Calculated properties

hybrid DFT (HSE06) predicts that the complex formed by a gallium atom occupying an aluminum lattice site and a silicon atom occupying an aluminum lattice site in theta-aluminum oxide (lowest-energy configuration for each charge state) (remark: not checked against measurements) has a change in formation energy at a hydrostatic volume change of -1.5% (charge -1, Fermi level at the valence band top) of 124 meV, a change in formation energy at a hydrostatic volume change of +1.5% (charge -1, Fermi level at the valence band top) of -124 meV, a change in formation energy at -2% biaxial strain in the (001) plane (charge -1, Fermi level at the valence band top) of 107 meV, a change in formation energy at +2% biaxial strain in the (001) plane (charge -1, Fermi level at the valence band top) of -160 meV, a change in formation energy at -1% strain under uniaxial stress along [100] (charge -1, Fermi level at the valence band top) of 88 meV and a change in formation energy at +1% strain under uniaxial stress along [100] (charge -1, Fermi level at the valence band top) of -87 meV.
hybrid DFT (HSE06) predicts that the complex formed by a nitrogen atom occupying an oxygen lattice site and a nitrogen atom occupying an oxygen lattice site in HZO [Pc, monoclinic] (atomically ordered alloy, global-minimum geometry for each charge state q) (remark: the supercell may bias an open shell's anisotropy; not checked against measurements) has a change in formation energy at a hydrostatic volume change of -1.5% (charge +3, Fermi level at the valence band top) of 240 meV, a change in formation energy at a hydrostatic volume change of +1.5% (charge +3, Fermi level at the valence band top) of -261 meV, a change in formation energy at -2% biaxial strain in the (001) plane (charge +3, Fermi level at the valence band top) of 468 meV, a change in formation energy at +2% biaxial strain in the (001) plane (charge +3, Fermi level at the valence band top) of -606 meV, a change in formation energy at -1% strain under uniaxial stress along [100] (charge +3, Fermi level at the valence band top) of 143 meV and a change in formation energy at +1% strain under uniaxial stress along [100] (charge +3, Fermi level at the valence band top) of -146 meV.